Q: What does HSE06 on r²SCAN geometries give for an In atom (bonded to 5 O; 2.29 Å from the defect) at an O vacancy (charge +2; the missing O was bonded to 1 In and 2 Ga; nearest metals Ga at 2.1 Å, In at 2.3 Å, Ga at 2.8 Å, In at 3.4 Å and Ga at 3.4 Å) in indium gallium oxide (amorphous, 3 In per 1 Ga) (remark: such values missed their lab check, which had only other elements; a learned potential made the glass; includes a lasting rearrangement of the glass)?
A: The indium-115 quadrupolar coupling C_Q is 195 MHz.

Task: estimate the r²SCAN with semicore states result for an In atom (bonded to 6 O at 2.11 to 2.34 Å) in indium zinc oxide (amorphous, 1 In per 1 Zn) (pristine, quenched model 4) (remark: such values missed their lab check, which had only other elements; a learned potential made the glass).
Answer: indium-115 quadrupolar coupling C_Q -118 MHz

Task: estimate the r²SCAN with semicore states result for an In atom (bonded to 5 O at 2.07 to 2.31 Å) in amorphous InGaZnO_x (In/Ga/Zn molar ratio 2/1/1) (pristine, quenched model 1) (remark: such values missed their lab check, which had only other elements; a learned potential made the glass).
Answer: indium-115 quadrupolar coupling C_Q -277 MHz

Task: estimate the r²SCAN with semicore states result for an In atom (bonded to 5 O at 2.07 to 2.20 Å) in amorphous InGaZnO4 cooled from the melt at 270 K/ps (pristine, quenched model 6) (remark: such values missed their lab check, which had only other elements; a learned potential made the glass).
Answer: indium-115 quadrupolar coupling C_Q 385 MHz

Task: estimate the HSE06 on r²SCAN geometries result for an In atom (bonded to 6 O; to 5 O without the defect; 3.35 Å from the defect) at an O vacancy (charge +2; the missing O was bonded to 3 In; nearest metals In at 1.7 Å, In at 2.3 Å, In at 2.4 Å, In at 3.1 Å and In at 3.3 Å) in amorphous InGaZnO_x (In/Ga/Zn molar ratio 10/1/1) (remark: such values missed their lab check, which had only other elements; a learned potential made the glass; includes a lasting rearrangement of the glass; the sign means little, as η is near 1).
Answer: indium-115 quadrupolar coupling C_Q -281 MHz

Q: What does r²SCAN with semicore states give for an In atom (bonded to 6 O at 2.08 to 2.58 Å) in amorphous In-Ga oxide (In:Ga = 1:1) (defect-free, quenched sample 2) (remark: such values missed their lab check, which had only other elements; a learned potential made the glass)?
A: The indium-115 quadrupolar coupling C_Q is 342 MHz.

Task: estimate the DFT (r2SCAN) result for an In atom (bonded to 5 O at 2.06 to 2.24 Å) in amorphous InGaZnO_x (In/Ga/Zn molar ratio 4/1/1) (pristine, quenched model 1) (remark: such values missed their lab check, which had only other elements; a learned potential made the glass).
Answer: indium-115 quadrupolar coupling C_Q 282 MHz and η_Q 0.23

Task: estimate the DFT (r2SCAN) result for an In atom (bonded to 6 O; 2.62 Å from the defect) at interstitial H (charge -1; as a hydroxyl; nearest metals Zn at 2.4 Å, Zn at 2.5 Å, In at 2.6 Å, In at 2.6 Å and In at 2.7 Å) in amorphous In-Ga-Zn oxide (In:Ga:Zn = 2:1:3) (remark: such values missed their lab check, which had only other elements; a learned potential made the glass; metals trap two of the electrons, and in HSE06 such forms are almost never as stable as charge +1; includes a lasting rearrangement of the glass).
Answer: indium-115 quadrupolar coupling C_Q 118 MHz and η_Q 0.78

Q: What does HSE06 on r²SCAN geometries give for an In atom (neighbours O at 2.05, 2.13, 2.14 and 2.34 Å; H at 1.77 Å; nearest metal Ga at 3.16 Å; 1.77 Å from the defect) at an O vacancy holding two H (charge 0; as two H on metals; the missing O was bonded to 3 In; nearest metals In at 2.0 Å, In at 2.2 Å, In at 2.3 Å, Ga at 3.0 Å and Zn at 3.1 Å) in amorphous In-Ga-Zn oxide (In:Ga:Zn = 4:2:3) (remark: such values missed their lab check, which had only other elements; a learned potential made the glass)?
A: The indium-115 quadrupolar coupling C_Q is -149 MHz and the η_Q is 0.46.

Q: What does DFT (r2SCAN) give for an In atom (bonded to 5 O; 2.80 Å from the defect) at interstitial H (charge -1; as a hydroxyl; nearest metals In at 2.4 Å, In at 2.7 Å, In at 2.7 Å, In at 2.8 Å and In at 3.0 Å) in indium gallium oxide (amorphous, 1 In per 2 Ga) (remark: such values missed their lab check, which had only other elements; a learned potential made the glass; it may ionize in a larger cell; metals trap two of the electrons, and in HSE06 such forms are almost never as stable as charge +1; includes a lasting rearrangement of the glass)?
A: The indium-115 quadrupolar coupling C_Q is -146 MHz and the η_Q is 0.52.

Q: What does DFT (r2SCAN) give for an In atom (bonded to 6 O; 3.72 Å from the defect) at an O vacancy (charge 0; the missing O was bonded to 1 In, 1 Ga and 1 Zn; nearest metals Ga at 1.5 Å, Zn at 1.7 Å, In at 2.4 Å, Zn at 3.2 Å and In at 3.7 Å) in amorphous InGaZnO_x (In/Ga/Zn molar ratio 5/1/6) (remark: such values missed their lab check, which had only other elements; a learned potential made the glass; the sign means little, as η is near 1)?
A: The indium-115 quadrupolar coupling C_Q is 204 MHz and the η_Q is 0.91.

Q: What does HSE06 on r²SCAN geometries give for an In atom (bonded to 5 O; to 6 O without the defect; 2.49 Å from the defect) at interstitial H (charge +1; as a hydroxyl; nearest metals In at 2.5 Å, In at 2.6 Å, Ga at 2.6 Å, In at 2.6 Å and In at 2.7 Å) in indium gallium oxide (amorphous, 2 In per 1 Ga) (remark: such values missed their lab check, which had only other elements; a learned potential made the glass)?
A: The indium-115 quadrupolar coupling C_Q is 225 MHz.

Task: estimate the DFT (r2SCAN) result for an In atom (bonded to 5 O; 3.45 Å from the defect) at interstitial H (charge -1; as H on metal; nearest metals Zn at 1.6 Å, Zn at 1.8 Å, Zn at 2.3 Å, Zn at 3.1 Å and In at 3.3 Å) in indium zinc oxide (amorphous, 1 In per 2 Zn) (remark: such values missed their lab check, which had only other elements; a learned potential made the glass; usually not the lowest form at this charge; includes a lasting rearrangement of the glass).
Answer: indium-115 quadrupolar coupling C_Q 256 MHz and η_Q 0.36

Q: What does r²SCAN with semicore states give for an In atom (bonded to 6 O at 2.11 to 2.26 Å) in amorphous InGaZnO_x (In/Ga/Zn molar ratio 2/1/2) (pristine, quenched model 4) (remark: such values missed their lab check, which had only other elements; a learned potential made the glass)?
A: The indium-115 quadrupolar coupling C_Q is -61 MHz.

Task: estimate the HSE06 on r²SCAN geometries result for an In atom (bonded to 6 O; 3.95 Å from the defect) at an O vacancy (charge 0; the missing O was bonded to 3 In; nearest metals In at 1.9 Å, In at 2.4 Å, In at 3.1 Å, In at 3.7 Å and In at 3.8 Å) in In2O3 with an amorphous structure (remark: such values missed their lab check, which had only other elements; a learned potential made the glass; the structure isn't a minimum in HSE06; it may ionize in a larger cell; includes a lasting rearrangement of the glass).
Answer: indium-115 quadrupolar coupling C_Q -340 MHz

Task: estimate the HSE06 on r²SCAN geometries result for an In atom (bonded to 5 O; 3.94 Å from the defect) at interstitial H (charge +1; as a hydroxyl; nearest metals In at 2.4 Å, In at 2.5 Å, In at 2.6 Å, In at 2.8 Å and In at 3.3 Å) in indium zinc oxide (amorphous, 5 In per 1 Zn) (remark: such values missed their lab check, which had only other elements; a learned potential made the glass).
Answer: indium-115 quadrupolar coupling C_Q 89 MHz

Task: estimate the LAK on r²SCAN geometries result for an In atom (bonded to 6 O at 2.12 to 2.26 Å) in amorphous In-Ga-Zn oxide (In:Ga:Zn = 3:1:2) (defect-free, quenched sample 2) (remark: such values missed their lab check, which had only other elements; a learned potential made the glass).
Answer: indium-115 quadrupolar coupling C_Q 114 MHz

Task: estimate the DFT (r2SCAN) result for an In atom (with a share of the trapped electrons; neighbours O at 2.10, 2.37 and 2.41 Å; nearest metal In at 3.01 Å; 1.69 Å from the defect) at an O vacancy (charge 0; the missing O was bonded to 3 In and 1 Zn; nearest metals In at 1.7 Å, In at 1.9 Å, Zn at 2.2 Å, In at 2.7 Å and In at 3.5 Å) in amorphous In-Ga-Zn oxide (In:Ga:Zn = 5:1:3) (remark: such values missed their lab check, which had only other elements; a learned potential made the glass).
Answer: indium-115 quadrupolar coupling C_Q -372 MHz and η_Q 0.42

Q: What does DFT (r2SCAN) give for an In atom (bonded to 5 O at 2.12 to 2.20 Å) in amorphous In-Zn oxide (In:Zn = 1:3) (defect-free, quenched sample 3) (remark: such values missed their lab check, which had only other elements; a learned potential made the glass)?
A: The indium-115 quadrupolar coupling C_Q is -107 MHz and the η_Q is 0.63.

Task: estimate the HSE06 on r²SCAN geometries result for an In atom (bonded to 5 O at 2.06 to 2.21 Å) in amorphous In-Ga-Zn oxide (In:Ga:Zn = 2:2:1) (defect-free, quenched sample 1) (remark: such values missed their lab check, which had only other elements; a learned potential made the glass).
Answer: indium-115 quadrupolar coupling C_Q -227 MHz

Q: What does DFT (r2SCAN) give for an In atom (bonded to 5 O; 2.00 Å from the defect) at an O vacancy (charge +2; the missing O was bonded to 1 In and 3 Zn; nearest metals In at 2.0 Å, Zn at 2.4 Å, Zn at 2.4 Å, Zn at 2.5 Å and Zn at 3.1 Å) in amorphous In-Ga-Zn oxide (In:Ga:Zn = 1:1:4) (remark: such values missed their lab check, which had only other elements; a learned potential made the glass)?
A: The indium-115 quadrupolar coupling C_Q is 105 MHz and the η_Q is 0.53.